Calculated properties

Al3Zr (zirconium trialuminide) [I4/mmm], Zr randomly substituted for Al, D023 structure, 2.9 per 100 lattice sites, or 4% of the Al sites by GGA-PBEsol → typical nearest-neighbour Zr–Zr separation 3.96 Å, typical separation of Zr from its nearest Al neighbour 2.83 Å, typical nearest-neighbour Al–Al separation 2.83 Å